TmYBC2 in I4mm, (110) surface; DFT (PBE); barrier to splitting gaseous NH3 in PBE 0.00 eV; barrier to splitting adsorbed NH3 in PBE 0.40 eV; transition-state energy for splitting NH3 in PBE -0.40 eV; adsorption energy of whole NH3 in PBE -0.80 eV; energy of NH3's fragments side by side in PBE -1.73 eV
ZnSrSi in P6_3/mmc, no. 194, (0001) surface plane; DFT (PBE); barrier to splitting gaseous NH3 in PBE 0.00 eV; barrier to splitting adsorbed NH3 in PBE 0.62 eV; transition-state energy for splitting NH3 in PBE -0.08 eV; adsorption energy of whole NH3 in PBE -0.70 eV; energy of NH3's fragments side by side in PBE -1.36 eV